Simulation summary

Q: What does r²SCAN give for InSi2P (space group Pmn21)?
A: The electronic permittivity by r2SCAN is 11.12.

Q: What does r²SCAN give for ScZr4N5 (space group I4/m)?
A: The phonon-limited resistivity at 300 K along the best direction in r2SCAN, with any correction for spin-orbit coupling is 13.05 μΩ cm.

Task: estimate the r²SCAN result for Ir3Bi2S2 (space group R-3m).
Answer: net magnetic moment 0.00 μB per atom

Q: What does r2SCAN+U give for KFe(SeO3)2 (space group P-3m1)?
A: The volume is 18.0 Å³ per atom.

Q: What does r2SCAN+rVV10 give for Hg2ZnAu2Te4 (space group I-42m)?
A: The net magnetic moment is 0.00 μB per atom.

Task: estimate the an optimally tuned hybrid (PBE-based, with a spin-orbit correction) result for CsCuPTeSe2 (space group P21/c).
Answer: calculated excess of the least direct gap over the band gap, by the optimally tuned hybrid 0.22 eV

Task: estimate the Meep, on r2SCAN result for Hf2TiPt3Zn3 (space group P63/mmc) (gap: HSE06).
Answer: mask's difference in best focus between two pitches 6.1 nm and contrast of the mask's dense lines 95.6 %

Task: estimate the r²SCAN result for MoSi2 (001) (space group Fddd).
Answer: surface energy 1.91 J/m²